Computed values

Crystal, Case, Method, Remark, Segregation energy from a substitutional site in bulk NiSi2 (negative if bound) [eV]
Co substituting for Si at the Σ5 (210)[001] symmetric tilt grain boundary in fluorite NiSi2, "substituting for Si on the boundary plane, one solute atom per 1.30 nm²", r2SCAN, not checked against measurements, -0.18